Compound & Symmetry & Case & Method & Remark & Result \\
\hline
Al2AsSb & Pmm2 & neutral H interstitial, 48-atom cell, from the pure elements & r²SCAN & doubtful & ΔE$_f$ 1.40 eV \\
Cs$_2$Li$_2$SSe & P-1, No. 2 & - & HSE06 & - & ΔE$_{mix}$ vs. Cmcm CsLiSe and Cmcm CsLiS 1.650 meV/atom \\
B2 rhodium aluminide & - & Li replacing Al, 1 in 16 & HSE06 & - & DOS within ~0.4 eV of E$_F$ 0.122 states/eV per atom \\
L21 Cu$_2$InMn & - & Mg replacing Mn, 1 in 8 & PBEsol & - & DOS within ~0.4 eV of E$_F$ 0.381 states/eV per atom; spin polarization around the Fermi energy -19.94 %; maximum site-projected spin moment 3.588 μ_B \\